DFT results

1. reconstructed OH-terminated amorphous InGaZnO4 surface after OH-to-F exchange at 6.9 nm⁻², recoil ejection of GaF from the surface, kick along the outward normal to the group GaF as a whole with ligands that it shared with its neighbours, which has 3 Ga-O, 1 Ga-F and 1 F-In bonds to the surface and whose Ga lies 1.70 Å below the highest atom, 1.16 nm² cell at 0 K, one trajectory after a recoil of 14.17 eV: r2SCAN molecular dynamics (remark: a learned potential made the glass) angle of its flight from the normal (as the GaFO comes clear) 44 degrees, kinetic energy of its lateral motion (as the GaFO comes clear) 0.60 eV, kinetic energy of its rotation and vibration (as the GaFO comes clear) 0.36 eV, kinetic energy of the slab (as the GaFO comes clear) 2.36 eV, largest displacement in the slab (as the GaFO comes clear) 0.90 Å
2. reconstructed clean m-HfO2(001) surface, subsequently with O exchanged for 2 F (11.4 per nm²), recoil ejection of HfF from the surface, kick along the outward normal to the group HfF as a whole with ligands that it shared with its neighbours, which has 3 Hf-O, 3 Hf-F and 1 F-Hf bonds to the surface and whose Hf lies 1.41 Å below the highest atom, 1.06 nm² cell at 0 K, one trajectory after a recoil of 22.13 eV: r2SCAN molecular dynamics (remark: may be off, as the trajectory didn't conserve energy well) angle of its flight from the normal (as the HfF4 comes clear) 32 degrees, kinetic energy of its lateral motion (as the HfF4 comes clear) 0.66 eV, kinetic energy of its rotation and vibration (as the HfF4 comes clear) 2.62 eV, kinetic energy of the slab (as the HfF4 comes clear) 3.82 eV, largest displacement in the slab (as the HfF4 comes clear) 5.43 Å